{"compound": "polar o-phase (Pca21) Hf₀.₅Zr₀.₅O₂ (011) film with 8 layers of metal ions and vacuum on both sides", "system": "2 H₂O adsorbed for every 37 Å² of each face, alternately stacked Hf and Zr planes, polar direction parallel to c", "method": "r2SCAN+rVV10", "remark": "not checked against measurements; it may have no barrier to the lower form; only metastable", "bulk-referenced out-of-plane strain between cation planes 1 and 2 (labeled from the face with positive bound polarization charge) [%]": -15.9, "bulk-referenced out-of-plane strain between cation planes 2 and 3 (labeled from the face with positive bound polarization charge) [%]": 9.1, "bulk-referenced out-of-plane strain between cation planes 3 and 4 (labeled from the face with positive bound polarization charge) [%]": -2.6, "bulk-referenced out-of-plane strain between cation planes 4 and 5 (labeled from the face with positive bound polarization charge) [%]": 4.4, "bulk-referenced out-of-plane strain between cation planes 5 and 6 (labeled from the face with positive bound polarization charge) [%]": -4.0, "bulk-referenced out-of-plane strain between cation planes 6 and 7 (labeled from the face with positive bound polarization charge) [%]": 5.6}